[PBEsol] Al2RhRu [P4/mmm]: elastic Debye temperature θ_D = 544.6 K
[PBEsol] ordered Ta0.5Nb0.5C [P-6m2]: elastic Debye temperature θ_D = 552.7 K
[r²SCAN] ordered YSc0.5Al0.5N2 [P2/m]: elastic Debye temperature θ_D = 677.6 K
[PET-OMAD-S (machine-learned potential)] Al3As7Ga3In [Cm]: elastic Debye temperature θ_D = 311.7 K
[MACE-MPA-0 (machine-learned potential)] Ga4Al2N3P3 [Cm]: elastic Debye temperature θ_D = 427.5 K
[PET-MAD-S 1.6 (machine-learned potential)] As5Ga4In2P [Pm]: elastic Debye temperature θ_D = 298.9 K
[PBEsol] ordered InGa0.5Al0.5S3 [P-6m2]: elastic Debye temperature θ_D = 327.2 K
[PET-OMAD-S (machine-learned potential)] Ge5Si6Sn [Cm]: elastic Debye temperature θ_D = 369.4 K
[SCAN] Al2CaO6Zr [P4/mmm]: elastic Debye temperature θ_D = 873.2 K
[PBEsol] MnSe [Fm-3m], at 3 GPa: elastic Debye temperature θ_D = 320.5 K; vs expt.: MnSe (cubic, Fm-3m) at ambient pressure: Debye temperature = 360 K
[PET-OMat-S (machine-learned potential)] NbP [P-6m2]: elastic Debye temperature θ_D = 558.2 K
[PBEsol+D3(BJ)] In3NPAs [Imm2]: elastic Debye temperature θ_D = 269.8 K